Task: estimate the r2SCAN result for VPd6Cu2 (C2/m).
Answer: distance between the nearest vanadium and palladium atoms 2.53 Å and distance between the nearest palladium and copper atoms 2.61 Å

Q: What does r2SCAN give for ZnInGa3 (I4mm, tetragonal)?
A: The distance between the nearest zinc and gallium atoms is 2.47 Å and the distance between the nearest zinc and indium atoms is 3.13 Å.

Q: What does r²SCAN+rVV10 give for Rb2K2SI2 (I4/mmm, tetragonal)?
A: The distance between the nearest potassium and sulfur atoms is 2.92 Å, the distance between the nearest rubidium and sulfur atoms is 3.11 Å and the distance between the nearest rubidium and iodine atoms is 3.65 Å.

Task: estimate the r2SCAN result for Pd15InSn4 (P4/mmm).
Answer: distance between the nearest palladium and tin atoms 2.80 Å, dNN(Pd–Pd) 2.82 Å and distance between the nearest palladium and indium atoms 2.83 Å

Q: What does r2SCAN give for Y2Ag3ZnAl4 (P-4m2, tetragonal)?
A: The distance between the nearest silver and aluminum atoms is 2.48 Å, the distance between the nearest zinc and aluminum atoms is 2.57 Å and the distance between the nearest yttrium and aluminum atoms is 3.24 Å.

Q: What does r2SCAN give for Sc3Pd4In (P4/mmm)?
A: The distance between the nearest scandium and palladium atoms is 2.81 Å and the distance between the nearest palladium and indium atoms is 2.87 Å.

Task: estimate the r2SCAN result for La4Pt3Ga16 (P4/mmm, tetragonal).
Answer: distance between the nearest platinum and gallium atoms 2.61 Å, dNN(Ga–Ga) 2.62 Å and distance between the nearest lanthanum and gallium atoms 3.09 Å

Task: estimate the r2SCAN result for Zr3RuCu (Cmcm, orthorhombic).
Answer: distance between the nearest zirconium and ruthenium atoms 2.79 Å and distance between the nearest zirconium and copper atoms 2.83 Å

Task: estimate the r²SCAN+rVV10 result for Sr2GaSnP (P21/m, monoclinic).
Answer: distance between the nearest gallium and phosphorus atoms 2.28 Å, distance between the nearest gallium and tin atoms 2.66 Å and distance between the nearest strontium and phosphorus atoms 2.94 Å

Q: What does r2SCAN give for RbTlPuF6 (P-31c, trigonal)?
A: The distance between the nearest plutonium and fluorine atoms is 2.16 Å, the distance between the nearest thallium and fluorine atoms is 2.79 Å and the distance between the nearest rubidium and fluorine atoms is 2.85 Å.

Q: What does r²SCAN+U+rVV10 give for CsLiFeCl4 (P-1, triclinic)?
A: The distance between the nearest lithium and chlorine atoms is 2.28 Å, the distance between the nearest iron and chlorine atoms is 2.34 Å and the distance between the nearest cesium and chlorine atoms is 3.50 Å.

Task: estimate the r2SCAN result for TiV4Mo5 (P4/mmm, tetragonal).
Answer: distance between the nearest vanadium and molybdenum atoms 2.63 Å and distance between the nearest titanium and molybdenum atoms 2.73 Å

Task: estimate the r2SCAN result for PdCu2Zn (P4/mmm, tetragonal).
Answer: dNN(Cu–Cu) 2.59 Å and distance between the nearest palladium and zinc atoms 2.59 Å

Task: estimate the r²SCAN+rVV10 result for Sr2InAlSe5 (Cmc21).
Answer: distance between the nearest aluminum and selenium atoms 2.34 Å, distance between the nearest indium and selenium atoms 2.61 Å and distance between the nearest strontium and selenium atoms 3.09 Å

Task: estimate the r2SCAN result for SrCoN (Pnma).
Answer: distance between the nearest cobalt and nitrogen atoms 1.83 Å and distance between the nearest strontium and nitrogen atoms 2.63 Å

Q: What does r²SCAN+U+rVV10 give for LiTlMn2Br6 (C2/c, monoclinic)?
A: The distance between the nearest lithium and bromine atoms is 2.48 Å, the distance between the nearest manganese and bromine atoms is 2.48 Å and the distance between the nearest thallium and bromine atoms is 3.23 Å.

Q: What does r2SCAN give for AgAl5S8 (F-43m, cubic)?
A: The distance between the nearest aluminum and sulfur atoms is 2.33 Å and the distance between the nearest silver and sulfur atoms is 2.40 Å.

Q: What does r²SCAN+rVV10 give for Ba8H2As4O (I4/mmm, tetragonal)?
A: The distance between the nearest barium and oxygen atoms is 2.53 Å, the distance between the nearest barium and hydrogen atoms is 2.56 Å, the distance between the nearest barium and arsenic atoms is 3.26 Å and the distance between the nearest hydrogen and arsenic atoms is 3.29 Å.

Q: What does r2SCAN give for BaLaAl (Imm2, orthorhombic)?
A: The dNN(Al–Al) is 2.69 Å, the distance between the nearest lanthanum and aluminum atoms is 3.25 Å, the distance between the nearest barium and lanthanum atoms is 3.57 Å and the distance between the nearest barium and aluminum atoms is 3.61 Å.

Task: estimate the r2SCAN result for HfWZn4 (F-43m, cubic).
Answer: dNN(Zn–Zn) 2.48 Å, distance between the nearest hafnium and zinc atoms 2.93 Å and distance between the nearest tungsten and zinc atoms 2.93 Å

Q: What does r²SCAN+rVV10 give for C14H8N2O6U (P-1, triclinic)?
A: The distance between the nearest hydrogen and carbon atoms is 1.08 Å, the distance between the nearest carbon and oxygen atoms is 1.26 Å, the dNN(N–N) is 1.26 Å, the dNN(C–C) is 1.38 Å and the distance between the nearest uranium and oxygen atoms is 1.78 Å.

Task: estimate the r²SCAN+rVV10 result for KSnS3 (P-1, triclinic).
Answer: dNN(S–S) 2.09 Å, distance between the nearest tin and sulfur atoms 2.42 Å and distance between the nearest potassium and sulfur atoms 3.19 Å

Task: estimate the r2SCAN result for FeNi (Pmma).
Answer: distance between the nearest iron and nickel atoms 2.47 Å

Task: estimate the r2SCAN result for TlAgTiF6 (P3, trigonal).
Answer: distance between the nearest titanium and fluorine atoms 1.87 Å, distance between the nearest silver and fluorine atoms 2.45 Å and distance between the nearest thallium and fluorine atoms 2.76 Å